Simulation summary

Task: estimate the DFT-r2SCAN result for Cu2PbSe2Te in Imm2, orthorhombic.
Answer: density of states N(E) averaged over approximately EF ± 0.2 eV 0.589 states/eV per atom

Q: What does DFT-HSE06 give for CdZr3O in Cmcm, orthorhombic (on the lattice of MgZr3O)?
A: The density of states N(E) averaged over approximately EF ± 0.2 eV is 0.444 states/eV per atom.

Task: estimate the DFT-PBEsol result for Nb2Ga in I4/mmm.
Answer: density of states N(E) averaged over approximately EF ± 0.2 eV 0.971 states/eV per atom, average vF 2.854 10⁵ m/s, G_Hill 70.00 GPa, E_Hill 185.0 GPa, elastic tensor component C11 249.7 GPa and elastic tensor component C12 149.1 GPa

Task: estimate the DFT-r2SCAN result for CrAl3 in I4/mmm, tetragonal (remark: not the ground state).
Answer: density of states N(E) averaged over approximately EF ± 0.2 eV 0.315 states/eV per atom, spin polarization around the Fermi energy -15.27 % and largest local spin magnetic moment μ_spin 2.832 μ_B

Task: estimate the rVV10 result for VMoSe4 in Cm, monoclinic.
Answer: density of states N(E) averaged over approximately EF ± 0.2 eV 0.674 states/eV per atom

Q: What does DFT-HSE06 give for hcp Nb in P63/mmc?
A: The density of states N(E) averaged over approximately EF ± 0.2 eV is 1.071 states/eV per atom, the average vF is 5.641 10⁵ m/s and the total energy with respect to the body-centered cubic phase is 316.6 meV atom⁻¹.

Experimentally, PbFe0.5Nb0.5O3 (alloy, rhombohedral perovskite, R3) has an ordered moment of 0.8 μB (polycrystal, for Fe, 77 K, neutron diffraction).
Task: estimate the DFT-PBEsol result for Pb2FeNbO6 in Fm-3m, cubic (remark: not the ground state).
Answer: density of states N(E) averaged over approximately EF ± 0.2 eV 0.201 states/eV per atom, spin polarization around the Fermi energy 12.44 % and largest local spin magnetic moment μ_spin 3.893 μ_B

Task: estimate the DFT-PBEsol result for V8CrW in C2/m, monoclinic.
Answer: density of states N(E) averaged over approximately EF ± 0.2 eV 1.358 states/eV per atom, G_Hill 52.34 GPa, E_Hill 145.3 GPa, polycrystalline Poisson's ratio ν (Hill average) 0.388, isotropic aggregate VP 5.904 km s⁻¹ and S-wave velocity of the polycrystalline material 2.525 km s⁻¹

Task: estimate the r²SCAN+rVV10 result for Pt2NiCo3 in C2/m, monoclinic.
Answer: density of states N(E) averaged over approximately EF ± 0.2 eV 0.896 states/eV per atom, spin polarization around the Fermi energy -68.23 % and largest local spin magnetic moment μ_spin 2.071 μ_B

Task: estimate the rVV10 result for V2ReS6 in Cm, monoclinic (+1.5% uniaxial strain along [010]).
Answer: density of states N(E) averaged over approximately EF ± 0.2 eV 0.469 states/eV per atom, E_strained − E_unstrained 2.058 meV atom⁻¹ and σ (uniaxial, tension positive) 2.515 GPa

Q: What does SCAN+rVV10 give for CrV2MoN4 in P-3m1, trigonal (+2% biaxial strain in the (0001) plane)?
A: The density of states N(E) averaged over approximately EF ± 0.2 eV is 0.363 states/eV per atom, the E_strained − E_unstrained is 15.86 meV atom⁻¹ and the average of the two in-plane principal stresses (tension taken as positive) is 14.18 GPa.

Task: estimate the DFT-r2SCAN result for Zr2Sn in I4/mcm, tetragonal.
Answer: density of states N(E) averaged over approximately EF ± 0.2 eV 0.409 states/eV per atom

Q: What does WC give for Ti2Al in Cmcm, orthorhombic?
A: The density of states N(E) averaged over approximately EF ± 0.2 eV is 0.944 states/eV per atom.

Task: estimate the DFT-r2SCAN result for Fe2Mn3Pt2Ni in Pmm2 (remark: doubtful).
Answer: density of states N(E) averaged over approximately EF ± 0.2 eV 0.635 states/eV per atom

Task: estimate the DFT-PBEsol result for TaMoIrRh in Pmmm, orthorhombic.
Answer: density of states N(E) averaged over approximately EF ± 0.2 eV 0.775 states/eV per atom, G_Hill 138.5 GPa, E_Hill 359.7 GPa, polycrystalline Poisson's ratio ν (Hill average) 0.299, isotropic aggregate VP 5.507 km s⁻¹ and S-wave velocity of the polycrystalline material 2.950 km s⁻¹

Q: What does r²SCAN+D3(BJ) give for MgPd2Ag in Fm-3m, cubic?
A: The density of states N(E) averaged over approximately EF ± 0.2 eV is 0.185 states/eV per atom and the relative total energy (P4/mmm phase taken as zero) is 7.06 meV atom⁻¹.

Task: estimate the DFT-r2SCAN result for half-Heusler ErNiSb (+2% biaxial strain in the (110) plane).
Answer: density of states N(E) averaged over approximately EF ± 0.2 eV 2.071 states/eV per atom, average vF 0.174 10⁵ m/s, spin polarization around the Fermi energy -98.94 %, largest local spin magnetic moment μ_spin 2.938 μ_B, E_strained − E_unstrained 9.752 meV atom⁻¹ and average of the two in-plane principal stresses (tension taken as positive) 3.558 GPa

Task: estimate the DFT-HSE06 result for IrRh3 in Pm-3m.
Answer: density of states N(E) averaged over approximately EF ± 0.2 eV 0.759 states/eV per atom and average vF 7.676 10⁵ m/s

Task: estimate the MS1 result for VNiGe in P-6m2 (+1.5% shear strain between [0001] and [1-100]).
Answer: density of states N(E) averaged over approximately EF ± 0.2 eV 0.997 states/eV per atom and average vF 1.942 10⁵ m/s

Task: estimate the DFT-HSE06 result for ZrTa3Pt2Ge4 in Cm, monoclinic (+1% uniaxial strain along [001], other dimensions held).
Answer: density of states N(E) averaged over approximately EF ± 0.2 eV 0.284 states/eV per atom, E_strained − E_unstrained 1.395 meV atom⁻¹ and σ (uniaxial, tension positive) 2.593 GPa

Q: What does DFT-HSE06 give for Ru2Te in P6_3/mmc, hexagonal?
A: The density of states N(E) averaged over approximately EF ± 0.2 eV is 0.767 states/eV per atom, the G_Hill is 52.93 GPa, the E_Hill is 145.8 GPa, the elastic tensor component C11 is 280.5 GPa, the elastic tensor component C12 is 199.6 GPa and the elastic tensor component C13 is 144.0 GPa.

Q: What does DFT-HSE06 give for TaCoNi in Cmcm, orthorhombic?
A: The density of states N(E) averaged over approximately EF ± 0.2 eV is 0.422 states/eV per atom, the G_Hill is 98.45 GPa, the E_Hill is 261.3 GPa, the polycrystalline Poisson's ratio ν (Hill average) is 0.327, the isotropic aggregate VP is 5.417 km s⁻¹ and the S-wave velocity of the polycrystalline material is 2.745 km s⁻¹.

Task: estimate the DFT (LDA) result for VNi in P4/mmm, tetragonal (-1% uniaxial strain along [001]).
Answer: density of states N(E) averaged over approximately EF ± 0.2 eV 0.966 states/eV per atom and average vF 3.627 10⁵ m/s

Task: estimate the DFT-r2SCAN result for UNi2Sn in Fm-3m.
Answer: density of states N(E) averaged over approximately EF ± 0.2 eV 1.018 states/eV per atom, average vF 2.130 10⁵ m/s, G_Hill 53.42 GPa, E_Hill 143.9 GPa, elastic tensor component C11 251.8 GPa and elastic tensor component C12 109.0 GPa

Task: estimate the DFT-PBEsol result for D1a WNi4 (+1.5% biaxial strain in the (110) plane).
Answer: density of states N(E) averaged over approximately EF ± 0.2 eV 0.954 states/eV per atom, E_strained − E_unstrained 5.774 meV atom⁻¹ and average of the two in-plane principal stresses (tension taken as positive) 5.346 GPa

Q: What does DFT-PBEsol give for B11 TiAu in P4/nmm (+1.6% uniaxial strain along [001])?
A: The density of states N(E) averaged over approximately EF ± 0.2 eV is 0.506 states/eV per atom, the average vF is 4.078 10⁵ m/s, the E_strained − E_unstrained is 1.471 meV atom⁻¹ and the σ (uniaxial, tension positive) is 1.740 GPa.

Q: What does DFT-PBEsol give for Cu7Sn3 in C2/m, monoclinic (on the lattice of Ni7Sn3)?
A: The density of states N(E) averaged over approximately EF ± 0.2 eV is 0.277 states/eV per atom.

Task: estimate the DFT-HSE06 result for V7Ru in I4/mmm, tetragonal (-4.5% uniaxial strain along [001]).
Answer: density of states N(E) averaged over approximately EF ± 0.2 eV 0.703 states/eV per atom, E_strained − E_unstrained 13.12 meV atom⁻¹ and σ (uniaxial, tension positive) -8.918 GPa

Task: estimate the DFT-PBEsol result for IrMn7 in Fm-3m, cubic (remark: doubtful).
Answer: density of states N(E) averaged over approximately EF ± 0.2 eV 1.398 states/eV per atom, spin polarization around the Fermi energy 5.92 % and largest local spin magnetic moment μ_spin 1.621 μ_B

Q: What does DFT-r2SCAN give for Pb3Ni2O5 in Cmmm?
A: The density of states N(E) averaged over approximately EF ± 0.2 eV is 0.320 states/eV per atom and the largest local spin magnetic moment μ_spin is 0.296 μ_B.

Q: What does DFT (LDA) give for BaZnIn6 in P4/mmm, tetragonal?
A: The density of states N(E) averaged over approximately EF ± 0.2 eV is 0.315 states/eV per atom.

Task: estimate the DFT-HSE06 result for Au5NiBi in P4/mmm, tetragonal.
Answer: density of states N(E) averaged over approximately EF ± 0.2 eV 0.379 states/eV per atom, elastic tensor component C11 134.2 GPa, elastic tensor component C12 105.8 GPa, elastic tensor component C13 92.02 GPa, elastic tensor component C33 145.9 GPa and elastic tensor component C44 32.05 GPa